Task: estimate the r2SCAN+rVV10 result for selenium-substituted Zn0.67Mg0.33O in the layered hexagonal structure held planar, with 8.33% of anion sites occupied by Se (0 GPa, Zn32Mg16O44Se4 quasirandom supercell, single configuration).
Answer: average effective coordination number of O 4.2 and average length of bonds to O 2.023 Å

Task: estimate the r2SCAN+rVV10 result for antipolar o-HfO2 (Pbca) with 9.38% of cation sites occupied by Sc and 9.38% by V (0 GPa, Hf26Sc3V3O64 quasirandom supercell, single configuration).
Answer: average effective coordination number of O 3.3 and average length of bonds to O 2.094 Å

Q: What does r2SCAN+rVV10 give for non-polar orthorhombic (Pbcn) HfO2 with Al on 9.38% of the cation sites and V on 9.38% of the cation sites (stress-free, one quasi-random Hf26Al3V3O64 cell)?
A: The average effective coordination number of O is 2.7 and the average length of bonds to O is 2.015 Å.

Task: estimate the r2SCAN+rVV10 result for (Ca, Nb)-codoped t-ZrO2 (P42/nmc) with dopants on 6.25% and 12.5% of cation sites, respectively (0 GPa, Zr26Nb4Ca2O64 quasirandom supercell, single configuration).
Answer: average effective coordination number of O 3.1 and average length of bonds to O 2.121 Å